Simulation summary

With HSE06 hybrid DFT, we obtain for Na2CaSiSe4 [I-42m] a cell volume per atom of 26.6 A^3/atom. With r2SCAN meta-GGA, we obtain for TaNbN2 [Pmm2] (Pmm2 order with 25% unlike pairs) a cell volume per atom of 11.4 A^3/atom. Calculations on SrCaLa2CoTe2O12 [R3] with r2SCAN meta-GGA yield a cell volume per atom of 12.9 A^3/atom. Calculations on TiNi2Al [P4/mmm] with HSE06 hybrid DFT yield a cell volume per atom of 12.7 A^3/atom. With r2SCAN meta-GGA, we obtain for BaPdSn2 [Cmcm] a cell volume per atom of 27.8 A^3/atom. Calculations on MoW2Ge [Ama2] with r2SCAN meta-GGA yield a cell volume per atom of 15.2 A^3/atom. Calculations on Pt7Co [Fm-3m] with DFT (PBEsol) yield a cell volume per atom of 14.6 A^3/atom. Calculations on InGa2B2As5 [R3m] with DFT (PBEsol) yield a cell volume per atom of 20.0 A^3/atom.